[r²SCAN+rVV10] hexagonal ZnO(10-10)/rhombohedral TeO3(01-12): work of separation W_sep = 1.82 J/m², minimum interfacial distance = 1.89 Å, dipole-induced potential shift at the interface = -2.33 eV
[r²SCAN+rVV10] cubic SrF2(110)/cubic KZnF3(100), lattice match 3: work of separation W_sep = 1.06 J/m², minimum interfacial distance = 2.04 Å, dipole-induced potential shift at the interface = -1.12 eV
[r²SCAN+rVV10] cubic NdTe(100)/cubic NdSb(100): work of separation W_sep = 1.42 J/m², minimum interfacial distance = 3.13 Å, contact potential Vc = -0.920 eV
[r²SCAN+rVV10] hexagonal Hf(0001)/cubic Ta(110): work of separation W_sep = 4.35 J/m², minimum interfacial distance = 2.73 Å, contact potential Vc = -0.446 eV
[r²SCAN+rVV10] cubic Al(111)/hexagonal Li3P(10-10), lattice match 3 (remark: this method failed a lab check: work of separation): work of separation W_sep = 0.587 J/m²
[r²SCAN+rVV10] W(110) coating on anti-rutile-type Ti2N(101): work of separation W_sep = 3.78 J/m², work of adhesion Wad (at most 2γ_metal) = 3.78 J/m², equilibrium contact angle = 91.9 deg, interlayer distance at the interface = 2.08 Å
[r²SCAN+rVV10] orthorhombic NiSb2(110)/cubic BAs(110) (remark: this method failed a lab check: work of separation): work of separation W_sep = 1.24 J/m²
[r²SCAN+rVV10] hexagonal SrCuAs(10-10)/tetragonal NaMgAs(001): work of separation W_sep = 0.781 J/m², minimum interfacial distance = 2.38 Å, dipole-induced potential shift at the interface = 1.35 eV
[r²SCAN+rVV10] Fm-3m KBr(100) on P21/c HfO2(11-1): work of separation W_sep = 0.431 J/m², minimum interfacial distance = 2.60 Å, dipole-induced potential shift at the interface = -0.800 eV
[r²SCAN+rVV10] cubic NaCl(100)/orthorhombic Zn2SnO4(001) [spinel (100)]: work of separation W_sep = 0.603 J/m², minimum interfacial distance = 2.41 Å, dipole-induced potential shift at the interface = -0.142 eV
[r²SCAN+rVV10] rhombohedral Sb2Te3(0001)/rhombohedral Zn2SiO4(21-31): work of separation W_sep = 0.440 J/m², minimum interfacial distance = 2.66 Å, dipole-induced potential shift at the interface = -1.12 eV
[r²SCAN+rVV10] hexagonal InN(10-10)/cubic BN(110): work of separation W_sep = 1.19 J/m², minimum interfacial distance = 1.59 Å, dipole-induced potential shift at the interface = -1.27 eV